Calculated properties

compound; space group; case; theory; remark; result
Ti2HfCN2; Immm; under biaxial strain of -1.6% in the (100) plane; DFT-PBEsol; -; "a 3.095 Å; unit-cell parameter b 4.320 Å; unit-cell edge length c 9.023 Å; density 8.651 g cm⁻³; average distance from each atom to its closest neighbor 2.147 Å; shortest bond length from N to its first coordination sphere 2.149 Å"
Si3GeO8; R-3; -; DFT-r2SCAN; -; electron effective mass m* 0.42 m_0
Hf2ZrSSe5; P3m1; under biaxial strain of +1.6% in the (0001) plane; MACE-MPA-0+D3(BJ) (machine-learned potential); without LO-TO splitting; highest-frequency Γ mode without LO–TO splitting 292 1/cm
MoSi2-type Hf2Cu; I4/mmm; -; DFT-PBE; "doubtful: differences from other cells or methods may come from unequal k-meshes, smearings or other settings; without LO-TO splitting"; highest-frequency Γ mode without LO–TO splitting 156 1/cm
WMoSTe3; P3m1; +2.4% [11-20]/[0001] shear strain; rVV10; without LO-TO splitting; highest-frequency Γ mode without LO–TO splitting 360 1/cm
SrVCr2O7; Pmmn; -; PBE+U; -; total magnetic moment per atom 0.46 μB/atom
Sc2O2Se; I-4m2; -; DFT-r2SCAN; doubtful: it includes the strain energy of another functional's geometry; enthalpy of formation -3.06 eV/atom
Ca2AgSn; Amm2; -; PET-OMAD-S (machine-learned potential); -; "polycrystalline shear modulus in the Voigt-Reuss-Hill approximation 19.76 GPa; Young's modulus (Voigt–Reuss–Hill average) 50.29 GPa"
InGaTe2; P4/mmm; -; DFT-PBEsol; -; enthalpy of formation -0.26 eV/atom
Sr4Te3Se; Pm-3m; -; HSE06@PBE; -; theoretical bandgap 2.53 eV
Sr2HfSnO6; Fm-3m; -; DFT-PBE; -; theoretical bandgap 3.82 eV
Mg2GeSiN4; P21; -; DFT (LDA); -; electron effective mass m* 0.33 m_0